formula & case & functional & remark & log10 of the Eyring rate per bond in s⁻¹ (80 °C, in pure water) & log10 of the Eyring rate per bond in s⁻¹ (160 °C, in pure water) \\
\hline
the aqueous cleavage of the Al-N bond of Al(OH)2(H2O)-NHAl(OH)2(H2O) (a cluster model of AlN) by water & 3 further explicit waters, in pure water, hydrolysis & ωB97M-V/SMD//B3LYP-D4 & this method missed its lab check; the change with temperature is unreliable; the metal has fewer neighbors than in many solids, so may react far more easily than its film; the metal may hold too few waters; ωB97M-V's barriers on metals are below measured ones; forms with a further bridge, which can be much lower, were left out & 4.4 & 4.6 \\